Compound; Space group; Case; Method; Result
Mg2Sc3Pd4; -; (0001) slab, about 9 Å thick, orientation given in the ordered crystal's axes, with hafnium in place of the outermost scandium; rev-vdW-DF2; mean density of states in a window of roughly ±0.2 eV centred on EF 0.831 states/eV per atom
Hf4Ta4MnRu7; P-43m, #215; -; SevenNet-l3i5 (machine-learned potential); "transverse acoustic velocity vT in polycrystalline form 1.673 km/s; Debye temperature from elastic wave velocities 222.4 K"
NbV2W9; Immm, #71; -; DFT-PBEsol; bulk modulus K 291 GPa
Hf3Ta2NbC6; P-1, #2; neutral point defect O(i), supercell of 24 atoms; hybrid DFT (HSE06); mean density of states in a window of roughly ±0.4 eV centred on EF 0.208 states/eV per atom